Computed values

Within the learned potential PET-OMATPES (at r²SCAN+rVV10's structures), NbCoTe2 (space group No. 64) is found to have a formation energy by a learned potential of -0.379 eV per atom, a height by a learned potential above the mixture, or above the other try of 25 meV per atom and a pressure by a learned potential at DFT's cell of 1.5 GPa.